Calculated properties

Task: estimate the phonons alone in r²SCAN, at 300 K result for La₂Pd₄Al₃ [#64].
Answer: mean free path of electrons at 300 K in r2SCAN 1.8 nm